r²SCAN+rVV10 run on K6MnS4 in P63mc finished: avg. Bader vol. (K) = 22.1 Å³, avg. Bader vol. (Mn) = 13.9 Å³, avg. Bader vol. (S) = 39.7 Å³
r2SCAN run on orthorhombic Mg₆Ag₅In in Immm, orthorhombic finished: avg. Bader vol. (Mg) = 6.4 Å³, avg. Bader vol. (Ag) = 30.5 Å³, avg. Bader vol. (In) = 33.0 Å³
r²SCAN+rVV10 run on rhombohedral La₈AsSe₄S₃ in R3̄m, rhombohedral finished: avg. Bader vol. (La) = 23.1 Å³, avg. Bader vol. (As) = 33.2 Å³, avg. Bader vol. (Se) = 33.0 Å³, avg. Bader vol. (S) = 28.4 Å³
r2SCAN run on hexagonal Hf₄C₃As in P6₃/mmc, hexagonal finished: avg. Bader vol. (Hf) = 11.8 Å³, avg. Bader vol. (C) = 14.4 Å³, avg. Bader vol. (As) = 22.4 Å³